Calculations on an O atom (bonded to 3 In at 2.03 to 2.11 Å) (the lower in coupling of 2 such) in amorphous In-Ga oxide (In:Ga = 2:1) (defect-free, quenched sample 7) with r2SCAN with semicore states (remark: such values missed their lab check; a learned potential made the glass) yield a ¹⁷O quadrupolar coupling constant C_Q of 4.26 MHz. Calculations on Sn on Ga's site near the interface of amorphous Al2O3 on amorphous InGa3Zn2O8 (6.3 Å into the amorphous InGa3Zn2O8 from interface 1, at a site bonded to 4 O, Fermi level at the VBM of amorphous InGa3Zn2O8, against grey Sn and α-Ga) with HISS (remark: one site in one model; a hybrid's energy for a metal is a doubtful reference; not checked against measurements) yield a ΔE_f, charge state +1 of -1.57 eV.